Computed values

## orthorhombic TeSe2 (Cmmm, No. 65)
r2SCAN+rVV10 results
nearest neighbours (Se–Se): 2.64 Å
nearest neighbours (Te–Se): 2.80 Å

## tetragonal Ba2CaCr2O6 (I4/mmm, No. 139)
r2SCAN+U results
nearest neighbours (Cr–O): 1.90 Å
nearest neighbours (Ca–O): 2.49 Å
nearest neighbours (Ba–O): 2.75 Å

## Ba5Nd8Mn4O21 (I4/m)
r2SCAN+U results
nearest neighbours (Mn–O): 2.05 Å
nearest neighbours (Nd–O): 2.37 Å
nearest neighbours (Ba–O): 2.65 Å

## monoclinic Ba5As (C2/m, No. 12)
r2SCAN results
nearest neighbours (Ba–As): 3.33 Å
nearest neighbours (Ba–Ba): 3.73 Å

## SnSe (Cmcm)
r2SCAN+rVV10 results
nearest neighbours (Sn–Se): 2.71 Å

## orthorhombic Zr2S (Pnma, No. 62)
r2SCAN results
nearest neighbours (Zr–S): 2.58 Å

## orthorhombic ZrPdAs (Pmmn, No. 59)
r2SCAN results
nearest neighbours (Pd–As): 2.49 Å
nearest neighbours (Zr–As): 2.75 Å

## tetragonal Cu5Zn4 (I4/mmm, No. 139)
r2SCAN results
nearest neighbours (Cu–Zn): 2.51 Å

## hexagonal Pt3IrO8 (P63mc, No. 186)
r2SCAN results
nearest neighbours (Ir–O): 2.01 Å
nearest neighbours (Pt–O): 2.01 Å

## Fe3Rh2 (I4/mmm)
r2SCAN results
nearest neighbours (Fe–Fe): 2.51 Å
nearest neighbours (Fe–Rh): 2.58 Å

## C24H34O2S2 (P-1)
r2SCAN+rVV10 results
nearest neighbours (C–H): 1.08 Å
nearest neighbours (C–O): 1.23 Å
nearest neighbours (C–C): 1.38 Å
nearest neighbours (C–S): 1.72 Å

## triclinic C13H14BN3O (P1, No. 1)
r2SCAN+rVV10 results
nearest neighbours (C–H): 1.08 Å
nearest neighbours (C–N): 1.15 Å
nearest neighbours (C–C): 1.39 Å
nearest neighbours (C–O): 1.42 Å
nearest neighbours (B–O): 1.43 Å